According to PBEsol ΔSCF on r2SCAN+rVV10 geometries, an N atom (bonded to 2 C and Si, and to Si of the surface) of intact adsorbed trimethyl(pyrrolidino)silane on dried non-crystalline SiO2 with strained, surface-exposed Si and free OH at an areal density of 1.4 nm⁻² (θ = 0.69 nm⁻²) (remark: not checked against measurements; one small patch, and a learned potential made the glass; the surface is metastable, as it has a lower form) has a core-level N 1s binding-energy shift (relative to N bonded to 2 C and Si in gaseous SiMe3(NC4H8)) of 2.49 eV.

According to LAK with a full core hole on r2SCAN geometries, an O atom (neighbours Ga at 1.84 Å (which has 4 O), Ga at 1.84 Å (4 O), Zn at 1.93 Å (4 O)) in amorphous InGaZnO4 of low density (5.53 g/cm³) (defect-free, quenched sample 3, 1 eV broadening, energy scale calibrated to ZnO's measured peak) (remark: such values missed their lab check; a learned potential made the glass) has a rising-edge energy at 0.25 Mb in the O K-edge absorption spectrum of 532.35 eV, a spectral centroid E_c of the oxygen K-edge absorption in the range 528 to 548 eV of 538.82 eV, an O K-edge NEXAFS peak position (1st of 4) of 535.6 eV, an E_peak (O K-edge XAS, 2nd of 4 peaks) of 538.1 eV, an oxygen K-edge NEXAFS peak position (3rd peak out of 4) of 541.8 eV and a position of the 4th of 4 absorption peaks at the O K edge of 545.7 eV.